Simulation summary

r2SCAN+rVV10 gives Sn₄Sb₂P in No. 166 an incompressibility of 51 GPa.

r²SCAN predicts that scheelite-type strontium tungstate has an elongation ratio of the Wulff shape of 1, a Wulff shape flatness of 1.18, an area fraction of the dominant facet family in the Wulff shape of 38 %, a weighted surface energy γ̄ (Wulff shape) of 0.63 J/m^2, a formation energy of a 5 nm nanoparticle of -2.818 eV atom⁻¹ and an equilibrium morphology sphericity of 0.94.

r²SCAN predicts that the (11-20) surface of LiPr2Zn16 in R3m has a surface energy σ of 1.21 J/m^2.

r2SCAN+rVV10 gives AgH₇C₅O₂ in No. 14 a ΔHf of -0.30 eV atom⁻¹.

PBEsol predicts that the (101) surface of Hf4NiGe4 in Pnma (no spin) has a workfunction of 3.98 eV.

r2SCAN+rVV10 gives copper vanadium selenide (Cu₃VSe₄) in No. 215 a computed smallest direct gap of 1.36 eV.

r²SCAN gives a (132)-oriented surface of Ca-Ag-Ga compound Ca₃Ag₂Ga₉ in No. 59 a surface energy σ of 0.84 J/m^2.

r²SCAN predicts that the Ti-Mn-Ag compound Ti₅Mn₄Ag in No. 123 has a ΔHf of -0.10 eV atom⁻¹.

r²SCAN gives the calcium nickel phosphide CaNi₂P₂ in No. 139 a magnetic moment per atom of 0.00 Bohr magnetons per atom.

r²SCAN predicts that a (010)-oriented surface of neodymium tantalate (NdTaO₄) in No. 13 has an energy change upon H₂O adsorption on a metal or metalloid ion of -1.04 eV, an energy change upon NH₃ adsorption on a metal or metalloid ion of -0.98 eV and a relative energy of adsorption ΔEad(H₂O) − ΔEad(NH₃) at a surface metal or metalloid ion of -0.06 eV.

r2SCAN+rVV10 gives Cd3TeO6 in P21/c an incompressibility of 152 GPa.

r²SCAN predicts that a (111)-oriented surface of beta-Ti₃Au in No. 223 has a surface energy σ of 2.18 J/m^2.

r2SCAN+D4 gives 1T-platinum diselenide in No. 164 a modulus of rigidity of 28 GPa and an elastic modulus (E) of 68 GPa.

r2SCAN+rVV10 gives CsCl-type thorium monotelluride a magnetic moment per atom of 0.00 Bohr magnetons per atom.

HSE06, as a correction to r2SCAN+rVV10 gives the (101) surface of Zn2GeTe4 in I-42m a HSE06-calculated ionization energy (IE) of 5.47 eV and an electron affinity χ of the lowest-energy surface calculated with HSE06 of 4.41 eV.

r²SCAN gives Cu2CoO5 in C2/c (species: O2, start: crystal) (remark: the crystal is unstable) an energy required to liberate one O₂ molecule of -1.56 eV per molecule.